Calculated properties

According to r2SCAN+rVV10, the elpasolite K2NaAlH6 (210) surface has a surface energy of 0.57 J/m2.
According to PBEsol, BeNbTe (space group Cmcm, No. 63) has a logarithmic mean energy of the phonons that couple of 15.1 meV, a London penetration depth without defects of 75 nm, a coherence length without defects of 24 nm, a spread of the superconducting gap over the Fermi surface of 51 % and a product of λ and the phonons' mean square energy of 548 meV².
According to r2SCAN+rVV10, K11Bi5O12 (space group Cm) has a shear modulus of 17 GPa and a Young's modulus of 44 GPa.
According to r2SCAN, YNi4B (space group P6/mmm, No. 191) (spin-orbit: if heavy) has a phonon-limited resistivity at 300 K along the best direction in r2SCAN, with any correction for spin-orbit coupling of 10.33 μΩ cm, a ratio of the highest to the lowest resistivity by direction in r2SCAN, with any correction for spin-orbit coupling of 2.86, a phonon-limited resistivity at 77 K by Ziman's formula in r2SCAN, with any correction for spin-orbit coupling of 2.62 μΩ cm, a rise of the phonon-limited resistivity with temperature at 300 K in r2SCAN, with any correction for spin-orbit coupling of 0.379 % per K, a Drude lifetime of the electrons at 300 K in r2SCAN, with any correction for spin-orbit coupling of 20.4 fs and a plasma energy in r2SCAN, with any correction for spin-orbit coupling of 3.63 eV.
At the DD-r2SCANH with spin-orbit coupling level, KTlSe (space group P3m1, No. 156) shows a computed band gap of 2.30 eV.
At the r2SCAN level, Zr2TiO6 (space group Pbcn, No. 60) (remark: without LO-TO splitting) shows a highest zone-center phonon frequency of 843 cm-1.
According to r2SCAN, Cs2K2CuCdSnAs (space group Pmma, No. 51) has a net magnetic moment of 0.00 μB/atom.
According to isotropic Eliashberg theory in PBEsol, V2RuSi (space group Ama2) has a superconducting temperature by isotropic Eliashberg theory of 0.3 K.